Computed values

Compound, Symmetry, Case, Method, Remark, Result
anti-CdI2-type Ti2O, P-3m1, "hydrogen substitutional on oxygen (H_O), sublattice concentration 1/9", hybrid DFT (HSE06), -, mean density of states in a window of roughly ±0.4 eV centred on EF 0.326 states/eV per atom
Zr6NO, P-31c, "phosphorus substitutional on oxygen (P_O), sublattice concentration 1/4", HSE12s, -, mean density of states in a window of roughly ±0.4 eV centred on EF 0.476 states/eV per atom
NbNi5, F-43m, "neutral niobium monovacancy (V_Nb), 24-atom host supercell", r²SCAN+rVV10, -, mean density of states in a window of roughly ±0.4 eV centred on EF 1.250 states/eV per atom
ScInTe2, R3m, -, DFT-PBEsol, -, mean density of states in a window of roughly ±0.4 eV centred on EF 0.251 states/eV per atom
AuAl7, Fm-3m, "In substituting for Al (next to 12 Al), 1 in 56", r²SCAN+rVV10, doubtful, mean density of states in a window of roughly ±0.4 eV centred on EF 0.340 states/eV per atom
InGa2BAs4, R3m, -, HSE12s, -, mean density of states in a window of roughly ±0.4 eV centred on EF 0.026 states/eV per atom
Cu5ZnO8, I-4m2, "Cd substituting for Cu (4-fold site), 1 in 10", hybrid DFT (HSE06), -, mean density of states in a window of roughly ±0.4 eV centred on EF 0.003 states/eV per atom; total magnetization of the cell 17 μ_B; largest single-site spin moment (m_max) 1.090 μ_B
Ca6Sn2NS, Fm-3m, "Sr substituting for Ca, 1 in 18", DFT-PBEsol, -, mean density of states in a window of roughly ±0.4 eV centred on EF 0.514 states/eV per atom
Ba2Au4In3Sb, C222, "cadmium substitutional on indium (Cd_In) (5-fold site), sublattice concentration 1/9", DFT (r2SCAN), -, mean density of states in a window of roughly ±0.4 eV centred on EF 0.480 states/eV per atom
Pt2Sn3, P63/mmc, "Pb substituting for Pt, 6.25% Pb", DFT (r2SCAN), -, mean density of states in a window of roughly ±0.4 eV centred on EF 0.319 states/eV per atom
TiPt4Se10, P-3m1, -, BEEF-vdW, -, mean density of states in a window of roughly ±0.4 eV centred on EF 0.287 states/eV per atom
MgYSc2Cu4, R-3m, "iron substitutional on copper (Fe_Cu) (11-fold site), sublattice concentration 1/16", hybrid DFT (HSE06), -, mean density of states in a window of roughly ±0.4 eV centred on EF 0.498 states/eV per atom
Pt5Pd, P4/mmm, "iron substitutional on palladium (Fe_Pd), sublattice concentration 1/4", DFT-PBEsol, doubtful, mean density of states in a window of roughly ±0.4 eV centred on EF 1.439 states/eV per atom; total magnetization of the cell 4.597 μ_B
Hf2As, P31m, "antimony substitutional on arsenic (Sb_As) (site 1 of 2), sublattice concentration 1/9", hybrid DFT (HSE06), -, mean density of states in a window of roughly ±0.4 eV centred on EF 0.574 states/eV per atom
SrLaTi2O6, Pmn21, -, DFT-PBEsol, -, mean density of states in a window of roughly ±0.4 eV centred on EF 0.286 states/eV per atom
Ti3VO6, Pm, "neutral oxygen monovacancy (v_O) (site 6 of 6), 30-atom host supercell", DFT-PBEsol, -, mean density of states in a window of roughly ±0.4 eV centred on EF 0.474 states/eV per atom; spin polarisation in the vicinity of the Fermi level 0.80 %; total magnetization of the cell 0.586 μ_B; largest single-site spin moment (m_max) 0.320 μ_B